Computed values

| Crystal | Symmetry | System | Method | Remark | Result |
|---|---|---|---|---|---|
| gas-phase reaction [Ga(OtBu)]2 → 2 Ga(OtBu) | - | - | a collision-limit estimate on CCSD(T)//PBE0-D3(BJ) | not checked against measurements | log10 of an upper bound on the high-pressure rate constant in s⁻¹ at 200 °C 7.1; log10 of an upper bound on the high-pressure rate constant in s⁻¹ at 300 °C 9.3; log10 of an upper bound on the high-pressure rate constant in s⁻¹ at 400 °C 10.9 |
| WN (tungsten nitride) | Pm3̄m, #221 | Mn substituting for W, chemical potentials bounded by the elemental phases or spontaneous vacancy formation, competing compounds not considered | RPBE on r2SCAN geometries | not checked against measurements | solution energy of Mn under W-rich conditions, relative to bulk Mn 0.84 eV; solution energy of Mn under N-rich conditions, relative to bulk Mn 0.37 eV |
| alpha-quartz SiO₂ | - | H substituting for O, μi = μi(pure element) for every species | rev-vdW-DF2 with HSE06 band edges | not checked against measurements | defect formation energy at mid-gap 5.73 eV; most stable charge state with the Fermi level at midgap 1 e |
| Rh6 cluster on freestanding monolayer MoS₂ with one in 16 top S atoms missing | - | - | r2SCAN+rVV10 | this method missed its lab check; reactions weren't searched for, so a lower one may exist | ΔE (surface-bond-breaking vs lowest-energy intact configuration) -0.58 eV |
| pair of neutral Zn and Cd atoms in vacuum | - | lowest state identified, atoms colliding head-on, vs. initial relative kinetic energy | scalar-relativistic r2SCAN | not checked against measurements | minimum interatomic separation R_min in a collision at 1000 eV 0.623 Å; minimum interatomic separation R_min in a collision at 3000 eV 0.4513 Å |
| gaseous ZnF(OH) | - | name: fluoro(hydroxo)zinc | CCSD(T)//ωB97X-D3(BJ) | not checked against measurements | IE_v 11.73 eV; adiabatic IE 11.44 eV; vertical first electron affinity 0.15 eV; EA_adiab 0.46 eV; first VDE of the corresponding monoanion 1.89 eV |
| SiMe3Cl adsorbed on fluorinated α-Al2O3(0001), with 15.3 bridging F per nm² | - | adsorbed without dissociation, 0.73/nm² | RPA@PBEsol//r2SCAN+rVV10 | not checked against measurements | binding energy to the surface (negative if bound) -0.21 eV |
| an interstitial N2 molecule in amorphous In-Ga-Zn oxide (In:Ga:Zn = 5:1:6) | - | at a site beside a void where it rests at charge 0 as an N2 molecule, with N bonded to Zn at 2.13 Å, and N bonded to In at 2.56 Å, Fermi level at the conduction band minimum, against N2 gas | HSE06 (relaxed in HSE06) | a learned potential made the glass; not checked against measurements; without dispersion; one site in one model | charged-state formation energy (q = 0) 1.40 eV |